{"compound": "alpha-quartz O2Si", "space_group": "P3_221, #154", "system": "H interstitial (H_{i}), charge 0, spin 1/2, about C2 symmetry", "method": "DFT-HSE06", "remark": "this charge is never the stable one", "total hydrogen spin population [electrons]": 0.83, "total oxygen spin population [electrons]": 0.17, "total silicon spin population [electrons]": 0.00}